Within DFT (PBEsol), HfTiVSi6 [Cm] is found to have an electrical resistivity at 300 K of 30.5 μΩ cm.

Within BEEF-vdW, orthorhombic CsF5RbSb [Amm2, no. 38] (remark: doubtful: it includes the strain energy of another functional's geometry) is found to have a mixing enthalpy with respect to Cmcm Rb2SbF5 and Cmcm Cs2SbF5 of 3.513 meV per atom.

monoclinic O12Pb2Y5 [C2/m, no. 12] was studied in DFT (PBEsol), where its cell volume per atom equals 14.0 Å³/atom.

Within r2SCAN meta-GGA, tetragonal HfInSc2 [P4/mmm, no. 123] is found to have a heat of formation of -0.28 eV atom⁻¹.

trigonal silver fulminate (AgNCO) [R-3] (at 12 GPa) was studied in PBE0, where its theoretical lowest direct bandgap equals 5.026 eV.

monoclinic CNS2Y4 [P2/m, no. 10] was studied in rev-vdW-DF2, where its density of electronic states g(E) within roughly 0.2 eV on either side of the Fermi level equals 0.214 states/eV per atom.

Within LDA (VWN), cubic InNb3 [Pm-3n, no. 223] (+1% biaxial strain parallel to (110)) is found to have a density of electronic states g(E) within roughly 0.2 eV on either side of the Fermi level of 1.526 states/eV per atom.

tetragonal Co4NiSc5 [P4/mmm, no. 123] was studied in r2SCAN meta-GGA, where its density of electronic states g(E) within roughly 0.2 eV on either side of the Fermi level equals 0.384 states/eV per atom, its near-E_F spin polarization equals 27.79 % and its maximum local spin moment equals 1.137 Bohr magnetons.